| formula | space group | case | functional | binding energy relative to the Fermi level [eV] | core-level shift [eV] | initial-state contribution to the binding energy shift [eV] | core-level shift due to final-state effects [eV] |
|---|---|---|---|---|---|---|---|
| Co3W | P-6m2 | W 4f, reference: tungsten, in space group 229 | r2SCAN meta-GGA | 30.66 | -0.74 | -0.61 | -0.13 |
| La3Pt4Zn4 | Immm | Pt 4f, reference: platinum, in space group 225 | r2SCAN meta-GGA | 71.69 | 0.62 | -0.13 | 0.75 |
| Rh2Sn | Pnma | Sn 3d, reference: white tin, in space group 141 | r2SCAN meta-GGA | 484.88 | -0.02 | -0.34 | 0.31 |
| 1T-VS2 | P-3m1 | S 2p core level, reference: 2H-TaS2, in space group 194 | r2SCAN meta-GGA | 160.89 | 0.08 | 0.41 | -0.34 |
| GePt3 | I4/mcm | Pt 4f, reference: platinum, in space group 225 | r2SCAN meta-GGA | 71.60 | 0.53 | 0.02 | 0.51 |
| blue gold (AuIn2) | - | Au 4f, reference: gold, in space group 225 | r2SCAN meta-GGA | 85.23 | 1.23 | 1.09 | 0.15 |
| B2Nb3 | P4/mbm | Nb 3d, reference: niobium, in space group 229 | r2SCAN meta-GGA | 202.79 | 0.49 | 0.25 | 0.24 |
| manganese distannide | I4/mcm | Mn 2p, reference: ferromagnetic MnP, in space group 62 | r2SCAN meta-GGA | 638.47 | -0.23 | -0.50 | 0.27 |